With DFT (r2SCAN), we obtain for a B_i center in baddeleyite-type hafnia (total spin moment of 1 μB in the +2 charge state and 0 μB in the +1 charge state, with a metastable structure in the +1 charge state) (remark: one charge is never the lowest (negative U); the host also self-traps holes; such barriers missed their lab check, and real ones can be far lower) a classical hole capture barrier at charge +1 from the configuration coordinate diagram of 0.41 eV and a Marcus barrier for valence-band hole capture by the +1 charge state of 0.43 eV.